PtPdIn [C2/m, #12] by HSE06 hybrid DFT => density of states within about 0.2 eV of the Fermi level 0.239 states/eV per atom
MgZnY [P-62m, #189] by r2SCAN meta-GGA => formation energy -0.12 eV per atom
GaAl3As4 [P-43m, #215], under biaxial strain of +3% in the (001) plane by PET-OMat-S+D3(BJ) (machine-learned potential) => mean lattice thermal conductivity at 300 K 36.99 W/(m K), lattice thermal conductivity across the c axis at 300 K 37.58 W/(m K), lattice thermal conductivity along the c axis at 300 K 35.81 W/(m K), mean lattice thermal conductivity at 300 K with a single isotope of each element 37.41 W/(m K)
InAl2As2P [Cm, #8] by DFT (PBEsol) => volume 23.6 Å³ per atom
Al2PSb [P-4m2] by DFT (PBEsol) => volume 24.5 Å³ per atom
Al4NSb3 [I-42m], +3% uniaxial strain along [110] by r2SCAN meta-GGA => energy relative to the unstrained cell 6.560 meV/atom, uniaxial stress, positive in tension 2.989 GPa
HgBe3S2Se2 [Pmm2], -0.8% biaxial strain in the (001) plane by LAK => energy relative to the unstrained cell 0.953 meV/atom, mean in-plane stress, positive in tension -0.997 GPa
TaPt [Cmcm, #63] by DFT (PBEsol) (remark: without LO-TO splitting) => highest zone-center phonon 196 cm⁻¹